r²SCAN predicts that Na₃Ag₂F₄Br (Cm, no. 8) has an average distance from Ag to its 6 nearest neighbors of 2.560 angstrom and an average distance from Na to its 6 nearest neighbors of 2.532 angstrom.